First-principles data

DFT-PBEsol gives Ni₃Cu₃Sn₂ (space group Amm2) (biaxial ε∥ = +1.5%, (001) plane) a longest center-to-vertex distance in the Sn coordination polyhedron of 2.734 angstrom and a strain along the (001) plane normal of -1.453 %.